InCuGa₂O₄ (indium copper gallium oxide) (No. 2), Br on the O site (site 2 of 4), substitution level 1/16
functional: HSE06
electronic density of states near the Fermi level (within about 0.4 eV): 0.070 states/eV per atom

TiMoSeTe3 (P-1), neutral Cu interstitial, 24-atom cell
functional: r²SCAN+rVV10
remark: doubtful: the average over energy may be far from the value at the Fermi level itself, and can even change the other way
electronic density of states near the Fermi level (within about 0.4 eV): 0.480 states/eV per atom

Pt-Pd-Ag compound Pt₂Pd₉Ag (No. 123), neutral interstitial O atom, calculated in a cell of 24 atoms
functional: PBEsol
electronic density of states near the Fermi level (within about 0.4 eV): 1.384 states/eV per atom

Ti-Ta-Co-Pt compound TiTaCo₄Pt₂ (No. 25), neutral vacancy on the Co sublattice (site 3 of 4), calculated in a cell of 32 atoms
functional: r2SCAN
remark: doubtful
electronic density of states near the Fermi level (within about 0.4 eV): 0.453 states/eV per atom
spin polarization near the Fermi level: -59.24 %
net spin magnetization integrated over the cell: 10.03 Bohr magnetons
maximum atom-resolved spin moment: 1.517 Bohr magnetons

Sc3Ni8In (R3m), neutral Ni-on-Sc antisite (next to 12 Ni and 4 Sc), 36-atom cell
functional: r2SCAN
remark: doubtful: the average over energy may be far from the value at the Fermi level itself, and can even change the other way
electronic density of states near the Fermi level (within about 0.4 eV): 0.809 states/eV per atom

Ru-Pt-Ni-Al compound Ru₂PtNiAl₄ (No. 123)
functional: r²SCAN-L
electronic density of states near the Fermi level (within about 0.4 eV): 0.306 states/eV per atom

Mg-In-Ga compound Mg₅In₄Ga (No. 123), Cd on the In site (site 2 of 2), substitution level 1/16
functional: r²SCAN+rVV10+SOC
electronic density of states near the Fermi level (within about 0.4 eV): 0.349 states/eV per atom

Mg-Cu-Ga compound Mg₂Cu₃Ga (No. 194), Hg on the Ga site, substitution level 1/6
functional: HSE06
electronic density of states near the Fermi level (within about 0.4 eV): 0.243 states/eV per atom

Ba₄Zn₄N (barium zinc nitride) (No. 139), neutral vacancy on the N sublattice, calculated in a cell of 36 atoms
functional: r²SCAN+D4+SOC
electronic density of states near the Fermi level (within about 0.4 eV): 0.724 states/eV per atom

Zr₄P₃S (No. 166)
functional: r²SCAN+SOC
electronic density of states near the Fermi level (within about 0.4 eV): 0.434 states/eV per atom

Y-Ni-Sn compound YNiSn (No. 157)
functional: r2SCAN
electronic density of states near the Fermi level (within about 0.4 eV): 0.414 states/eV per atom

Y₆P₅As (No. 12), neutral vacancy on the P sublattice (site 1 of 3), calculated in a cell of 36 atoms
functional: r²SCAN+D3(BJ)-ATM
electronic density of states near the Fermi level (within about 0.4 eV): 0.181 states/eV per atom